| Formula | Space group | Method | Remark | net magnetic moment μ [μB per atom] |
|---|---|---|---|---|
| BiSc5Se4 | Immm | r²SCAN | - | 0.0 |
| ordered In$_{0.5}$Ga$_{0.5}$P | Pna2$_1$ | r²SCAN | - | 0.0 |
| CsSiAsTe | P$\bar{4}$3m | r²SCAN | - | 0.0 |
| Ga$_3$Ge$_2$AsSe$_3$ | P2$_1$ | r2SCANh | - | 0.0 |
| InMg$_2$SbN$_4$ | I$\bar{4}$2m | r²SCAN | - | 0.0 |
| BeMnB$_2$O$_6$ | R$\bar{3}$ | r2SCAN+U | the magnetic order is undecided | 0.3 |
| Mo$_2$Ta | Cmcm | r²SCAN | - | 0.0 |
| Sc$_2$BaSi$_2$O$_8$ | R$\bar{3}$ | r²SCAN | - | 0.0 |
| Ti$_3$Mn$_2$GeO$_{12}$ | C2/m | r2SCAN+U | - | 0.0 |
| YAu8Sc7S16 | R-3m | r2SCANh | - | 0.0 |
| Be2B4C5 | I-4m2 | r²SCAN | - | 0.0 |
| NaTaSi2O7 | Pc | r²SCAN | - | 0.0 |
| Bi2FeScO6 | Pc | r2SCAN+U | - | 0.0 |
| BaIr2Sn2 | P21/c | r²SCAN | - | 0.0 |
| MgVO2 | Fd-3m | r2SCAN+U | - | 0.0 |
| Cu$_8$Li$_2$B$_{19}$C$_{22}$N$_{19}$I$_{10}$ | P1 | r2SCAN+rVV10 | - | 0.0 |
| CsYCuTe3 | Cmcm | optB86b-vdW | - | 0.0 |
| PtSr$_3$As$_2$ | R$\bar{3}$c | HSE06 | - | 0.0 |
| BeZr$_2$Sc$_2$Y$_2$B$_{11}$ | P$\bar{6}$m2 | r²SCAN | - | 0.0 |
| α-As2Te3 | C2/m | rev-vdW-DF2 | - | 0.0 |
| Cs$_3$AsTe$_3$ | C2/c | r2SCAN+rVV10 | - | 0.0 |
| WVNaO$_6$ | Cc | r²SCAN | - | 0.0 |
| Bi$_2$O$_2$ICl | P4/nmm | r2SCAN+rVV10 | - | 0.0 |
| TaLiO$_3$ | Pnma | r2SCANh | - | 0.0 |
| AlLiSiS$_4$ | I$\bar{4}$ | r2SCAN+rVV10 | - | 0.0 |
| IrReGeSi$_2$ | Pbcn | r²SCAN | - | 0.0 |
| Sc$_2$YSe$_3$ | P$\bar{3}$m1 | r²SCAN | - | 0.0 |
| NiLuO$_3$ | P2$_1$/c | r2SCAN+U | - | 0.2 |
| CaAlZr6N8 | P3m1 | r²SCAN | - | 0.0 |
| Al$_6$Au$_5$HgMg$_{11}$LiO$_{24}$ | P2/m | r2SCAN+rVV10 | - | 0.0 |
| La$_2$N$_4$F$_2$ | C2/m | r2SCANh | - | 0.0 |
| ordered Ga$_{0.5}$Al$_{0.5}$N | Pna2$_1$ | r²SCAN | - | 0.0 |